Computed values

[LAK] Ti6GaSb [Pm-3]: formation energy = -0.3 eV per atom
[HSEsol] YErC4 [Cmmm], constrained to the LaYC4 lattice: calculated band gap Eg = 0.0 eV
[r²SCAN] YGaAl2N4 [P-42m]: CBM effective mass = 0.25 m₀
[r2SCAN+D3(BJ)-ATM] SrIr2Zn [R-3m]: calculated band gap Eg = 0.0 eV
[HISS] FeIr7 [Fm-3m], at 15 GPa (remark: not the ground state): lowest zone-center optical phonon frequency (negative if imaginary) = 111.6 cm⁻¹
[DFT-LDA] TiGeO4 [P21/c] (remark: doubtful: it includes the strain energy of another functional's geometry): total energy with respect to the I-4m2 structure = -10.68 meV atom⁻¹
[vdW-DF2] TaAsO5 [P4/nmm], constrained to the TaPO5 lattice: calculated band gap Eg = 4.1 eV
[PET-MAD-S 1.6 (machine-learned potential)] TaNbTiSi6 [P2]: formation energy = -0.5 eV per atom